DD-RSH-CAM gives substitutional germanium on the zinc site (Ge_Zn) in ZnSe a shortest Ge–Se bond length, q = +2 of 2.38 Å, a Ge dopant offset from the lattice site at q = +2 of 0.00 Å, a shortest Ge–Se bond length, q = +1 of 2.50 Å, a Ge dopant offset from the lattice site at q = +1 of 0.06 Å, a shortest Ge–Se bond length, q = 0 of 2.59 Å and a Ge dopant offset from the lattice site at q = 0 of 0.26 Å. r2SCAN+rVV10 gives substitutional germanium on the cadmium site (Ge_Cd) in wurtzite CdSe (P6_3mc) (remark: this charge state isn't settled) a shortest Ge–Se bond length, q = +2 of 2.40 Å and a Ge dopant offset from the lattice site at q = +2 of 0.01 Å. DFT-HSE06 predicts that Ge on W's site in free-standing monolayer 2H-WSe2 (remark: such sites, shapes and spins missed their lab check) has a nearest-neighbor Ge–Se distance in charge state +1 of 2.56 Å, an atomic charge of Ge by Bader partitioning, total charge +1 of 1.02 e, a nearest-neighbor Ge–Se distance in charge state 0 of 2.44 Å, an atomic charge of Ge by Bader partitioning, total charge 0 of 0.91 e, a total magnetic moment (spin only) in charge state -1 of 1 μB and a nearest-neighbor Ge–Se distance in charge state -1 of 2.52 Å. DFT-HSE06 gives substitutional germanium on the selenium site (Ge_Se) in monoclinic As2Se3 (occupying 4e with 2 As neighbours at an average 2.43 Å) a shortest Ge–Se bond length, q = +2 of 2.57 Å, a Ge dopant offset from the lattice site at q = +2 of 1.90 Å, a shortest Ge–As bond length, q = 0 of 2.46 Å, a Ge dopant offset from the lattice site at q = 0 of 0.60 Å, a shortest Ge–As bond length, q = -1 of 2.49 Å and a Ge dopant offset from the lattice site at q = -1 of 0.21 Å. DD-RSH-CAM predicts that substitutional germanium on the antimony site (Ge_Sb) in orthorhombic Sb2Se3 (Pnma) (Wyckoff 4c, CN = 6 (Se), d_avg = 2.95 Å) has a shortest Ge–Se bond length, q = +3 of 2.34 Å, a Ge dopant offset from the lattice site at q = +3 of 0.93 Å, a shortest Ge–Se bond length, q = -1 of 2.58 Å and a Ge dopant offset from the lattice site at q = -1 of 0.07 Å.